Computed values

## inverse perovskite InSc3N
TPSS results
DOS near EF (about ±0.2 eV): 0.487 states/eV per atom

## SnPb4Se2Te3 (space group R3m), pressure: 4 GPa
TASK results
calculated smallest direct gap: 0.822 eV

## Si4CSn3 (space group Pmm2), (001) in-plane biaxial strain of +1%
DFT (r2SCAN) results
lattice parameter a: 3.972 angstrom
b lattice parameter: 8.070 angstrom
length of lattice vector c: 5.542 angstrom
density ρ: 4.491 g/cm³
average nearest-neighbor distance: 2.266 angstrom
minimum first-shell coordination distance d_min of Si: 1.923 angstrom

## AgFe8 (space group I4/mmm), FM
DFT (r2SCAN) results
lattice parameter a: 8.678 angstrom
length of lattice vector c: 2.980 angstrom
density ρ: 8.206 g/cm³
average nearest-neighbor distance: 2.456 angstrom

## ordered W1.5Mo1.5Pt (space group P-4m2), (001) in-plane biaxial strain of +1.2%
PET-OMat-S (machine-learned potential) results
atomic volume: 15.8 Å3/atom

## AgCoW2 (space group Pmm2), pressure: 4 GPa
PBEsol+DMFT results
largest long-lived d-shell local moment in the paramagnetic state: 0.233 Bohr magnetons
largest instantaneous d-shell magnetic moment: 1.509 Bohr magnetons
quasiparticle mass renormalization: 1.206

## Ni2CoMn (space group C2/m)
DFT-PBEsol results
calculated band gap: 0.00 eV

## Tl2BaSe2O8 (space group R-3m), sheared by +1.8% between the [0001] and [11-20] axes
hybrid DFT (HSE06) results
calculated band gap: 5.46 eV